Simulation summary

At the revPBE level, Ni7Si4 (space group P-6m2, no. 187) (remark: doubtful: it includes the strain energy of another functional's geometry) shows an E_f of -0.44 eV per atom.

According to DFT-PBE, Ge substituting for Al (site 1 of 5) in InAl5N6 (space group P3m1) (1 in 20) (remark: doubtful: it includes the strain energy of another functional's geometry) has a substitution energy of 3.38 eV.

According to DFT-r2SCAN, a (11-20) slab of Pb2STe (space group R-3m, no. 166) (4.4 Å film) has a valence band maximum below the vacuum level of 4.98 eV.

At the DFT-PBEsol level, NbTaLi2O6 (space group R3, no. 146) shows a B0 of 121 GPa.